Computed values

crystal, space group, case, experiment, theory, remark, result
scandium sesquioxide, No. 61, -, Sc2O3 (Ia-3): band gap 6.0 eV (approximate), r2SCAN+rVV10, -, theoretical direct band gap 4.501 eV
MgScNO, Pbcm, at 6 GPa, -, DFT (r2SCAN), doubtful, reciprocal of the direction-averaged inverse hole effective mass 0.508 m0
Ge2LiP3, No. 9, -, -, DFT (r2SCAN), -, formation energy per atom -0.22 eV per atom
LaN2Zr, No. 166, -, -, rev-vdW-DF2, -, DOS within ~0.2 eV of EF 0.274 states/eV per atom; mean carrier speed at the Fermi energy 7.246 10⁵ m/s
Hf2Ti2NbN5, R-3m, +2.4% biaxial strain in the (0001) plane, -, HISS, -, cell volume per atom 10.7 Å³ per atom
wolframite-type scandium orthotantalate, No. 13, +1.2% uniaxial strain along [010], -, DFT (PBEsol), -, E(ε) − E(0) 0.757 meV per atom; uniaxial normal stress (compression negative) 1.938 GPa
GaRh2Ti, No. 225, -, -, r2SCAN-L, -, cell volume per atom 14.2 Å³ per atom
F6K2NNa, No. 225, -, -, DFT (r2SCAN), -, conduction-band effective mass 1.52 m0